Computed values

Crystal  Symmetry  Theory  Result
anti-Th3P4-type Bi3Tb4  -  r2SCAN+rVV10  shear modulus μ 32.6 GPa; Young's modulus (Y) 83.7 GPa; Poisson's ratio 0.28; crystallographic density Dx 10.3 g/cm³; bulk modulus B 64.7 GPa; universal anisotropy index A^U 0.36
YSbS  P4/nmm  r²SCAN  reflection dip wavelength λ_dip 560 nm; reflectance at the dip minimum 37 %